Calculated properties

r²SCAN predicts that the AlGa2Pt2 (0001) surface [P-3m1] has a WF of 4.52 eV.
r²SCAN predicts that CoFe3S4 [P-42m] has a magnetization M of 0.00 μB per atom.
HSE06 with spin-orbit coupling where it matters, at 300 K gives GeP [R3m] a m*_DOS,h (HSE06) of 0.62 m0.
Boltzmann equation in PET-OMat, on a structure that the potential relaxed and DFT didn't predicts that CuAgO2 [Pmna] (temperature: 300) has an orientationally averaged κph at T = 300 K from the BTE with MLIP force constants of 8.54 W/mK, a lattice thermal conductivity along the most conductive direction at 300 K from the Boltzmann transport equation with a machine-learned potential of 8.96 W/mK, a Boltzmann-transport lattice thermal conductivity κl along the poorest-conducting direction at 300 K from a machine-learned force field of 8.13 W/mK, an anisotropy factor κ_lat(max)/κ_lat(min) at T = 300 K from the BTE with MLIP force constants of 1.10, a MLIP-BTE average κ_lat at 300 K with no isotope scattering of 8.60 W/mK and a mean relative phonon linewidth at 300 K (BTE, machine-learning potential) of 2.21 %.
r2SCAN+rVV10 gives Ga2NaKSb8 [Pmn2_1] (temperature: 300) a largest eigenvalue of κ_lat (r2SCAN, phonon BTE, T = 300 K) of 1.59 W/mK, an isotopically pure average lattice thermal conductivity at 300 K (r2SCAN, BTE) of 0.79 W/mK, a proportion of heat-carrying phonon scattering due to four-phonon interactions in an r2SCAN BTE calculation at 300 K of 19.2 %, a Λ at κ_cum/κL = 0.5 (r2SCAN phonon BTE, 300 K) of 9.7 nm, an aa component of the lattice thermal conductivity tensor at 300 K (BTE with r2SCAN force constants) of 1.59 W/mK and a lattice thermal conductivity along the b axis at 300 K (BTE, r2SCAN) of 0.37 W/mK.
r2SCAN+rVV10 gives Bi2Au [P-3m1] a crystal density of 12.20 g/cm^3, a ΔE vs. competing phases of 12 meV atom⁻¹, a cohesive energy per atom of 2.92 eV atom⁻¹ and an electronic density of states at the Fermi level N(EF) of 0.45 per eV per atom.
r²SCAN gives AlZr2N MAX phase a current spin polarization P (majority minus minority) of 0.00 %, a minimum plasma energy ħω_p over all directions of 3.77 eV, a largest plasma energy ħω_p along any direction of 4.27 eV, a ρλ figure of merit of 16.1 10⁻¹⁶ Ω m², a resistivity × electron MFP, best axis of 15.8 10⁻¹⁶ Ω m² and a resistivity × electron MFP, worst axis of 16.6 10⁻¹⁶ Ω m².
r²SCAN gives the (100) surface of Ag3Au3In [Ama2] a WF of 4.56 eV.
r2SCAN+U predicts that FeNbO4 [P-421m] has a crystal density of 5.29 g/cm^3 and a ΔE vs. competing phases of 24 meV atom⁻¹.
r²SCAN gives Ba3Be4Si4B4O21 [Pmn21] a low-frequency dielectric constant of 9.0.
r2SCAN+rVV10 gives MgKBO3 [P2_13] a heat of formation of -2.67 eV atom⁻¹.
rev-vdW-DF2 predicts that AlSbB2O6 [C2/c] has a V/N of 9.0 Å³/atom.